NiAl (space group Pm-3m), V on Al's site at the antiphase boundary on (112), with a shift of 1/2[11-1] / DFT-r2SCAN / μ(V) at the nearest site to the fault plane: 1.30 μB / magnetic moment of V far from the fault: 0.22 μB